First-principles data

* Ni₂AuInSb in P3m1, neutral native Ni interstitial, 45-site supercell: r2SCAN density of states N(E) averaged over approximately E_F ± 0.4 eV 0.429 states/eV per atom
* D019 WIr₃ in P6₃/mmc, Pd at the Ir position, site fraction 1/18: HSE06 density of states N(E) averaged over approximately E_F ± 0.4 eV 0.447 states/eV per atom
* La3InSn3 in C2/m: r2SCAN density of states N(E) averaged over approximately E_F ± 0.4 eV 0.644 states/eV per atom
* LaAuGe in P6̄m2, Zn at the Ge position, site fraction 1/12: HSE06 density of states N(E) averaged over approximately E_F ± 0.4 eV 0.466 states/eV per atom
* B2 iron monoaluminide, Hg at the Al position, 25% Hg doping: r2SCAN (remark: doubtful: the cells may be in different spin or electronic states, so their differences needn't come from the stated change) density of states N(E) averaged over approximately E_F ± 0.4 eV 1.045 states/eV per atom, spin polarization P close to the Fermi level -73.64 %
* RuRhAl2 in P4/mmm: HSE06 density of states N(E) averaged over approximately E_F ± 0.4 eV 0.268 states/eV per atom
* Ca₂MgCu₄ in I4/mcm, Cd at the Mg position, site fraction 1/4: HSE06 density of states N(E) averaged over approximately E_F ± 0.4 eV 0.374 states/eV per atom
* LaRh₃Ga₂ in P6/mmm, Ca at the La position, site fraction 1/6: GAM density of states N(E) averaged over approximately E_F ± 0.4 eV 0.584 states/eV per atom
* hP12-WB2 in P63/mmc, Ga substituting for B (site 1 of 3), 12.5% Ga: PBEsol density of states N(E) averaged over approximately E_F ± 0.4 eV 0.377 states/eV per atom
* hexagonal Laves phase Be₂W, Ta at the W position, site fraction 1/12: revTPSS density of states N(E) averaged over approximately E_F ± 0.4 eV 0.264 states/eV per atom
* CuMn₂Sn₂ in Pmma, Al at the Sn position (6-fold site), 25% Al doping: LDA density of states N(E) averaged over approximately E_F ± 0.4 eV 0.812 states/eV per atom, spin polarization P close to the Fermi level -13.69 %, cell spin magnetic moment 8.922 μ_B, largest atomic spin magnetic moment 2.482 μ_B
* CaRhZn in C2/m, neutral antisite Rh on the Zn sublattice, 36-site supercell: vdW-DF-cx density of states N(E) averaged over approximately E_F ± 0.4 eV 0.575 states/eV per atom